Simulation summary

[r2SCAN] hexagonal Ba1 Ga6 Ni4 (P-6m2), neutral Ni monovacancy (V(Ni)) (8-fold site), supercell of 33 atoms: mean outward relaxation of the nearest neighbours around the defect = 0.087 Å, largest displacement of a host atom = 0.262 Å
[HSE06] Hf1 Pt1 Se6 Sn1, neutral Hf on the Sn site (Hf(Sn)) in a sheet, supercell of 36 atoms: out-of-plane distance between the outermost atoms = 3.120 Å, mean outward relaxation of the nearest neighbours around the defect = -0.018 Å, largest displacement of a host atom = 0.104 Å
[r2SCAN] cubic Mg1 Rh1 Zn1 Zr1 (1 1 0) surface (F-43m), 4.5-Å-thick slab: density of states within about 0.2 eV of the Fermi energy = 1.095 states/eV per atom
[LDA] tetragonal Au1 Pt8 (I4/mmm): density of states within about 0.4 eV of the Fermi energy = 1.501 states/eV per atom
[PBEsol] orthorhombic Ge1 N1 Sc3 (Cmcm), Hf substituting for Sc (Hf(Sc)) (14-fold site), on 1 of 18 sublattice sites: density of states within about 0.4 eV of the Fermi energy = 0.672 states/eV per atom
[HSE06] monoclinic Ba2 O9 V3 (P21), Nb substituting for vanadium (Nb(V)) (site 3 of 3), on 1 of 6 sublattice sites: computed widest DOS gap near the Fermi level E_F = 2.474 eV, computed energy of the lowest unoccupied state relative to the highest occupied state = 2.474 eV, total spin magnetic moment of the cell = 2 μB, maximum site-projected spin moment = 1.601 μB
[HSE06] orthorhombic In3 Mg1 Sn2 (Cmmm): computed bandgap = 0.00 eV
[vdW-DF2] tetragonal Mo1 Nb5 W4 (1 1 0) surface (P4/mmm), 6.8-Å-thick slab (remark: doubtful): density of states within about 0.2 eV of the Fermi energy = 1.088 states/eV per atom
[PBEsol] monoclinic Ag3 Ba1 Sb2 (1 1 0) surface (C2/m), 4.4-Å-thick slab: density of states within about 0.2 eV of the Fermi energy = 0.079 states/eV per atom
[PBEsol] trigonal F6 Rb2 Zr1 (P-3m1), O substituting for F (O(F)), on 1 of 18 sublattice sites: total spin magnetic moment of the cell = 1 μB, maximum site-projected spin moment = 0.827 μB
[LDA] monoclinic Nb4 Ti1 (1 0 0) surface (C2/m), 6.7-Å-thick slab: density of states within about 0.2 eV of the Fermi energy = 1.317 states/eV per atom
[BEEF-vdW] tetragonal Ag1 Ca3 Pd2 (1 1 0) surface (P4/mmm), 7.5-Å-thick slab (remark: doubtful): density of states within about 0.2 eV of the Fermi energy = 0.366 states/eV per atom
[BEEF-vdW] CuP4, (010) film, about 7 Å thick, with As for the outermost P: density of states within about 0.2 eV of the Fermi energy = 0.390 states/eV per atom
[HSE06] rhombohedral Al1 As1 In3 P3 (R3m): computed widest DOS gap near the Fermi level E_F = 1.400 eV, computed energy of the lowest unoccupied state relative to the highest occupied state = 1.400 eV
[HSE06] InGa3PAs3 (P3m1), S substituting for P, 1 in 4: computed widest DOS gap near the Fermi level E_F = 0.348 eV, computed energy of the lowest unoccupied state relative to the highest occupied state = 0.000 eV
[PBEsol+D3(BJ)] trigonal As3 Ga2 In2 P1 (P3m1), neutral In monovacancy (V(In)) (next to 4 As), supercell of 32 atoms: computed energy of the lowest unoccupied state relative to the highest occupied state = 0.000 eV